With r2SCAN, we obtain for L12 Mg3In a solar-weighted absorptance of a planar surface of 16 %, a plasmonic quality factor −ε1/ε2 at 532 nm of 1.44, a R(532 nm) of 79 %, a visible light transmission (VLT) at 10 nm film thickness of 19 % and a reflectivity difference ΔR between polarisations at λ = 532 nm of 0 points.
Calculations on NbPtSi (No. 62) with r2SCAN yield a solar-weighted absorptance of a planar surface of 48 %, a plasmonic quality factor −ε1/ε2 at 633 nm of 0.00, a R(633 nm) of 51 % and a visible light transmission (VLT) at 10 nm film thickness of 21 %.
Calculations on Li2PdCd (Fm-3m) with r2SCAN yield a solar-weighted absorptance of a planar surface of 18 %, a plasmonic quality factor −ε1/ε2 at 633 nm of 3.69, a R(633 nm) of 88 %, a visible light transmission (VLT) at 10 nm film thickness of 48 %, a reflectivity difference ΔR between polarisations at λ = 633 nm of 0 points and a second-highest principal plasma energy divided by the highest of 1.
With r2SCAN+rVV10, we obtain for KTlGe (No. 131) a solar-weighted absorptance of a planar surface of 32 %, a plasmonic quality factor −ε1/ε2 at 633 nm of 3.68, a R(633 nm) of 68 %, a visible light transmission (VLT) at 10 nm film thickness of 58 % and a reflectivity difference ΔR between polarisations at λ = 633 nm of 72 points.